Computed values

## La2Ag2Sn3 (space group P21/m), neutral La vacancy (12-fold site), 28-atom cell
SG4 results
density of states within about 0.4 eV of the Fermi level: 0.398 states/eV per atom

## Ca2RuH6 (space group Fm-3m)
hybrid DFT (HSE06) results
volume: 10.3 Å³ per atom

## NaCl-type LiI(110) slab, 4.2 Å film
MS-PBEl results
electron affinity: 1.73 eV
expt.: LiI (Fm-3m): electron affinity 1.4 eV

## Cu2HgO4 (space group I41/amd), H_i⁰ center, 28-atom cell
r²SCAN+D4 results
theoretical widest gap near the Fermi level: 0.576 eV
theoretical gap between filled and empty levels: 0.000 eV

## FeWO4Cl (space group P4/nmm), two-dimensional crystal, 2 layers
TASK results
remark: not the ground state
electron affinity: 6.43 eV

## ordered CuAl0.5Ga0.5O2 (space group Imm2)
DFT (r2SCAN) results
density: 5.720 g/cm³
mean distance to the nearest neighbour: 1.880 Å
lattice constant a: 2.906 Å
lattice constant b: 22.77 Å
lattice constant c: 5.049 Å
mean distance from Al to its 6 nearest neighbours: 1.918 Å

## TiSTe (space group P2/m), sheet, 2 layers
HSE06+D3(BJ) results
theoretical band gap: 0.00 eV

## Cu2ZrS3 (space group C2/m)
SevenNet-l3i5 (machine-learned potential) results
energy of formation: -0.87 eV per atom

## Na2CdSnS4(100) slab (space group I-4), 16.1 Å film
hybrid DFT (HSE06) results
ionization potential: 6.69 eV

## La3Ni2N3SbP (space group Cmcm)
DFT (r2SCAN) results
theoretical band gap: 0.00 eV

## V2Ni9Ge (space group P4/mmm), v_Ni⁰ center (site 2 of 4), 48-atom cell, from the pure elements
r²SCAN+rVV10 results
remark: doubtful: it includes the strain energy of another functional's geometry
defect formation energy: 2.07 eV

## Hf2TiC2 (space group C2/m), (001) surface, 5.9 Å film
PBEsol+DMFT results
largest lasting moment of a d shell in the paramagnet: 0.136 μB
largest instantaneous moment of a d shell: 1.574 μB
mass enhancement of the quasiparticles: 1.100